Calculated properties

NaCoRhF<sub>6</sub> (P312, trigonal) was studied in r²SCAN+U, where its principal component of the electric field gradient at the sodium site equals -0.13 ×10²¹ V/m², its sodium electric field gradient (EFG) asymmetry parameter equals 0.00, its Na quadrupolar coupling constant C<sub>Q</sub> (absolute value) equals 0.326 MHz, its highest nuclear quadrupole resonance frequency of sodium equals 0.163 MHz, its principal component of the electric field gradient at the cobalt site equals 9.73 ×10²¹ V/m² and its cobalt electric field gradient (EFG) asymmetry parameter equals 0.00.
ThCr2Si2-type SrCo<sub>2</sub>P<sub>2</sub> (I4/mmm, tetragonal) was studied in r2SCAN meta-GGA, where its principal component of the electric field gradient at the strontium site equals -2.87 ×10²¹ V/m², its strontium electric field gradient (EFG) asymmetry parameter equals 0.00, its Sr quadrupolar coupling constant C<sub>Q</sub> (absolute value) equals 21.2 MHz, its highest nuclear quadrupole resonance frequency of strontium equals 3.53 MHz, its principal component of the electric field gradient at the cobalt site equals -1.50 ×10²¹ V/m² and its cobalt electric field gradient (EFG) asymmetry parameter equals 0.00.
Within r2SCAN meta-GGA, TiRhPt (P6<sub>3</sub>/mmc, hexagonal) is found to have a principal component of the electric field gradient at the titanium site of 3.43 ×10²¹ V/m², a titanium electric field gradient (EFG) asymmetry parameter of 0.00, a Ti quadrupolar coupling constant C<sub>Q</sub> (absolute value) of 20.5 MHz, a highest nuclear quadrupole resonance frequency of titanium of 4.39 MHz, a principal component of the electric field gradient at the rhodium site of 7.60 ×10²¹ V/m² and a rhodium electric field gradient (EFG) asymmetry parameter of 0.00.
La<sub>3</sub>TlC (Pm-3m, cubic) was studied in r2SCAN meta-GGA, where its principal component of the electric field gradient at the lanthanum site equals -32.8 ×10²¹ V/m², its lanthanum electric field gradient (EFG) asymmetry parameter equals 0.00, its La quadrupolar coupling constant C<sub>Q</sub> (absolute value) equals 163 MHz, its highest nuclear quadrupole resonance frequency of lanthanum equals 35.0 MHz, its principal component of the electric field gradient at the thallium site equals 0.00 ×10²¹ V/m² and its principal component of the electric field gradient at the carbon site equals 0.00 ×10²¹ V/m².